First-principles data

A metal with a share of the trapped electrons at interstitial H (charge -1; with two electrons trapped on metals) in amorphous InGaZnO4 cooled from the melt at 270 K/ps was studied in HSE06 on r2SCAN geometries (remark: such values missed their lab check; a learned potential made the glass; most sites may ionize in a larger cell; some sites include a lasting rearrangement of the glass; most sites are probably less stable than at charge +1), where its mean absolute ⁶⁷Zn quadrupolar coupling constant C_Q over 7 sites where that atom is Zn equals 21.6 MHz, its lowest absolute value of C_Q(⁶⁷Zn) across 7 Zn-occupied sites equals 8.9 MHz, its 7-site maximum of the magnitude of C_Q = eQV_zz/h for Zn-67 where the atom in question is Zn equals 30.3 MHz and its ⁶⁷Zn C_Q magnitude std. dev. (1σ, 7 Zn sites) equals 7.0 MHz.